Simulation summary

HSE06 predicts that V_O + H near the interface of a-SiO₂ on a-InGaZnO₄ (model 2) (d_int = 3.2 Å (in a-InGaZnO₄, from interface #1)) (remark: one site in one model; the passivant doesn't stay bonded at the defect; includes a wider rearrangement of the stack; an unsure charge correction; not checked against measurements) has a binding energy (positive if bound) relative to interstitial H 5.0 Å into the amorphous InGaZnO₄, Fermi level at the CBM of amorphous InGaZnO₄ of 0.97 eV.